Computed values

Q: What does DD-RSH-CAM give for Au on Sc's site in ScAl7N8 in Cm (an ordered alloy) (remark: this charge state isn't settled)?
A: The shortest Au–N bond length, q = +4 is 1.90 angstrom and the distance of the Au atom from the lattice site, charge +4 is 0.85 angstrom.

Task: estimate the HSE result for substitutional Au on the C site in orthorhombic Si2CN4 in Aea2, No. 41.
Answer: shortest Au–N bond length, q = 0 1.81 angstrom, distance of the Au atom from the lattice site, charge 0 0.48 angstrom, shortest Au–N bond length, q = -1 1.83 angstrom, distance of the Au atom from the lattice site, charge -1 0.60 angstrom, shortest Au–N bond length, q = -2 1.89 angstrom and distance of the Au atom from the lattice site, charge -2 0.57 angstrom